Simulation summary

bcc Cs (111) on a hexagonal V2AlC (0001) substrate
functional: r2SCAN+rVV10
work of separation (WoS): 1.06 J m-2
minimum atom–atom distance between film and substrate: 3.19 Å
contact potential: -2.90 eV

cubic Ar (110) on a tetragonal PdS (101) substrate
functional: r2SCAN+rVV10
work of separation (WoS): 0.159 J m-2
minimum atom–atom distance between film and substrate: 2.91 Å
interface dipole Δ: -0.539 eV

Pnma CaTiO3(010) on Pm-3m SrTiO3(100)
functional: r2SCAN+rVV10
work of separation (WoS): 2.86 J m-2
minimum atom–atom distance between film and substrate: 1.92 Å
interface dipole Δ: -2.15 eV

InSe (0001) (P6_3/mmc) on a tetragonal BaTe3 (100) substrate
functional: r2SCAN+rVV10
work of separation (WoS): 0.165 J m-2
minimum atom–atom distance between film and substrate: 3.43 Å
interface dipole Δ: -0.00185 eV

orthorhombic SrZrO3 (101) on a tetragonal HfO2 (001) substrate
functional: r2SCAN+rVV10
work of separation (WoS): 1.81 J m-2
minimum atom–atom distance between film and substrate: 2.00 Å
interface dipole Δ: -0.862 eV

R-3m CdCl2(0001) on P-3m1 TiS2(0001), fit 2
functional: r2SCAN+rVV10
work of separation (WoS): 0.210 J m-2
minimum atom–atom distance between film and substrate: 3.34 Å
interface dipole Δ: -0.168 eV

Cmce CoGe2(111) on Fm-3m Na2Se(111)
functional: r2SCAN+rVV10
remark: this method failed a lab check: work of separation
work of separation (WoS): 0.545 J m-2

hexagonal Ru (0001) on a palmierite-type Sr3V2O8 (0001) substrate
functional: r2SCAN+rVV10
remark: this method failed a lab check: work of separation
work of separation (WoS): 0.851 J m-2

cubic PbTiO3 (100) on a tetragonal SrWO4 (001) substrate
functional: r2SCAN+rVV10
work of separation (WoS): 1.19 J m-2
minimum atom–atom distance between film and substrate: 2.21 Å
interface dipole Δ: 0.901 eV

cubic NaF (100) on a tetragonal PrOI (001) substrate
functional: r2SCAN+rVV10
work of separation (WoS): 0.176 J m-2
minimum atom–atom distance between film and substrate: 3.32 Å
interface dipole Δ: -0.00647 eV

cubic HfO2 (110) on an orthorhombic P2O5 (100) substrate
functional: r2SCAN+rVV10
work of separation (WoS): 0.469 J m-2
minimum atom–atom distance between film and substrate: 2.28 Å
interface dipole Δ: 0.822 eV

Pd (111) in contact with Sr-ended SrHfO3 (010) (orthorhombic perovskite type)
functional: r2SCAN+rVV10
remark: this method failed a lab check: a work of adhesion's change between two substrates
interfacial cleavage energy: 1.16 J m-2
Wad (capped at 2γ_metal): 1.16 J m-2
Young's contact angle: 113 °

rock-salt MgO (100) on a trigonal Te (10-10) substrate
functional: r2SCAN+rVV10
work of separation (WoS): 0.350 J m-2
minimum atom–atom distance between film and substrate: 3.00 Å
interface dipole Δ: -0.168 eV

trigonal MgBr2 (0001) on a rhombohedral Tl2O (0001) substrate
functional: r2SCAN+rVV10
work of separation (WoS): 0.201 J m-2
minimum atom–atom distance between film and substrate: 3.79 Å
interface dipole Δ: -0.125 eV

rhombohedral As (0001) on a B2 TiTc (111) substrate
functional: r2SCAN+rVV10
work of separation (WoS): 3.54 J m-2
minimum atom–atom distance between film and substrate: 2.43 Å
contact potential: 0.217 eV

Fm-3m Pt(100) on P4/nmm SrHCl(001)
functional: r2SCAN+rVV10
remark: this method failed a lab check: work of separation
work of separation (WoS): 0.670 J m-2

hexagonal WS2 (0001) on a GaSe (0001) (P6_3/mmc) substrate
functional: r2SCAN+rVV10
work of separation (WoS): 0.251 J m-2
minimum atom–atom distance between film and substrate: 3.52 Å
interface dipole Δ: 0.0482 eV

cubic MgAl2O4 (110) on a rutile CoF2 (100) substrate
functional: r2SCAN+rVV10
work of separation (WoS): 1.51 J m-2
minimum atom–atom distance between film and substrate: 1.88 Å
interface dipole Δ: 0.869 eV

γ-Li3PO4 (101) on a tetragonal BaHfN2 (001) substrate
functional: r2SCAN+rVV10
work of separation (WoS): 0.926 J m-2
minimum atom–atom distance between film and substrate: 1.91 Å
interface dipole Δ: 0.549 eV

hexagonal PbI2 (0001) [4H polytype] on a tetragonal BaTe3 (100) substrate, lattice match 2
functional: r2SCAN+rVV10
work of separation (WoS): 0.187 J m-2
minimum atom–atom distance between film and substrate: 3.74 Å
interface dipole Δ: -0.141 eV

Fm-3m Au(110) on Fm-3m K2Te(110), fit 2
functional: r2SCAN+rVV10
remark: this method failed a lab check: work of separation
work of separation (WoS): 1.04 J m-2

orthorhombic Y4C5 (100) on a cubic SrHg (110) substrate
functional: r2SCAN+rVV10
work of separation (WoS): 1.22 J m-2
minimum atom–atom distance between film and substrate: 2.68 Å
contact potential: 0.510 eV

P63/mmc Cd(0001) on Cmcm Ta3N5(001)
functional: r2SCAN+rVV10
remark: this method failed a lab check: work of separation
work of separation (WoS): 0.970 J m-2

α-BiNbO4 (010) on an orthorhombic AlGaN2 (100) [wurtzite (11-20)] substrate
functional: r2SCAN+rVV10
work of separation (WoS): 1.66 J m-2
minimum atom–atom distance between film and substrate: 1.90 Å
interface dipole Δ: -2.66 eV